DFT results

optB88-vdW//r²SCAN+rVV10 gives the reaction O-H* + Ru(dmbd)(CO)3 → O-Ru(CO)3(dmbd·H)* (Ru(dmbd)(CO)3 = tricarbonyl(2,3-dimethylbutadiene)ruthenium) on non-crystalline Ta2O5 with 4.7 surface OH groups per square nanometer (supercell area of 1.27 nm²) (remark: r2SCAN+rVV10 missed its lab check on barriers; a lower path may exist; one patch of a glass that a learned potential made; the slab has a lower form) an activation barrier from the adsorbed state of 0.96 eV and a transition-state energy relative to the separated reactants of -0.35 eV. harmonic transition-state theory on rev-vdW-DF2 gives the reaction SiH2OC(CF3)(CHC(CF3)(O))* → hfac* + SiH2* on Rh(211) (hfac: hexafluoroacetylacetonate) (remark: this method missed its lab check on barriers; further bonds break past the saddle) a decadic logarithm of the forward rate coefficient in s⁻¹ at 200 °C of 11.5, a decadic logarithm of the forward rate coefficient in s⁻¹ at 300 °C of 11.7, a decadic logarithm of the forward rate coefficient in s⁻¹ at 400 °C of 11.8 and a log10 of the reverse rate coefficient in s⁻¹ per surface site at 300 °C, for unit coverages of the reacting species of 8.0.